orthorhombic K4BaTa6Si4O26 (space group Amm2, no. 38); r²SCAN; bulk modulus B: 119 GPa
KCu2VSe4 (space group Ama2); r²SCAN; bulk modulus B: 24 GPa